Computed values

formula & symmetry & case & method & remark & top zone-centre optical mode [cm⁻¹] \\
\hline
spinel cadmium indate & - & under biaxial strain of +1.2% in the (111) plane & HSE06 & without LO-TO splitting & 599 \\
Ir4 Nb1 & I4/m & - & PBEsol & without LO-TO splitting & 199 \\
Ba4 Ge3 Hf1 O12 & P4/mmm & - & r2SCAN & without LO-TO splitting & 771 \\
Ag1 La1 Si1 & I$\bar{4}$m2 & - & PBEsol & without LO-TO splitting & 375 \\
BaSe2S & P-421m & -2% uniaxial strain along [100] & PET-OMat-S (machine-learned potential) & without LO-TO splitting & 350 \\
Bi1 Cu1 O1 Se1 & P4/nmm & pressure: 6 GPa & PBEsol & without LO-TO splitting & 443 \\
Heusler TaCo$_{2}$Al & - & -2.25% (001) biaxial strain, out-of-plane dimension fixed & SevenNet-0 (machine-learned potential) & without LO-TO splitting & 234 \\
As4 In5 Sb1 & R3m & pressure: 2 GPa & PBEsol & without LO-TO splitting & 226 \\
Co1 In1 Ni1 Sc1 & F$\bar{4}$3m & - & HSE06 & without LO-TO splitting & 249 \\
F6 Sc1 Tl1 & R$\bar{3}$ & pressure: 20 GPa & PBEsol & without LO-TO splitting & 617 \\
Co1 W1 & Pmma & under biaxial strain of +0.75% in the (001) plane & PET-MAD-S 1.6 (machine-learned potential) & without LO-TO splitting & 273 \\
ScGe2 & Cmcm & - & LDA & without LO-TO splitting & 284 \\
Ir1 La1 Sr2 Y1 & P4/mmm & - & PBEsol & without LO-TO splitting & 166 \\
F6 Fe1 In1 & R$\bar{3}$ & - & PBEsol & not the ground state; without LO-TO splitting & 594 \\
Pb2SSe & I41/amd & at 1 GPa & PBEsol & without LO-TO splitting & 184 \\
Co2 Rh1 Ti3 & P4/mmm & - & PBEsol & without LO-TO splitting & 274 \\
Ag1 Ga2 Zr1 & P4/mmm & pressure: 1.5 GPa & PET-MAD-S 1.6 (machine-learned potential) & without LO-TO splitting & 233 \\
S1 Sn1 Te7 Zr3 & P3m1 & under biaxial strain of -1.2% in the (0001) plane & rVV10 & without LO-TO splitting & 257 \\
Ag2 Al2 S1 Te3 & C2 & pressure: 1.5 GPa & PBEsol & without LO-TO splitting & 406 \\
Co2 Cu3 Ni1 Sn6 & R$\bar{3}$ & pressure: 4 GPa & PET-OMAD-S (machine-learned potential) & without LO-TO splitting & 267 \\
Sb1 Sc4 Te4 & C2/m & - & r2SCAN & without LO-TO splitting & 230 \\
Cd2 Hg1 S4 Zn1 & P$\bar{4}$2m & - & PBEsol & without LO-TO splitting & 296 \\
Nb3Ta & Fm-3m & - & LDA & without LO-TO splitting & 214 \\
AgSc2AsSe2 & I-4m2 & +2% uniaxial strain along [100] & PBEsol & without LO-TO splitting & 271 \\